Simulation summary

- Ge2SeS in Pmc21: r2SCAN meta-GGA (remark: doubtful: it includes the strain energy of another functional's geometry) energy of mixing from GeSe and GeS in the Pnma structure 5.588 meV/atom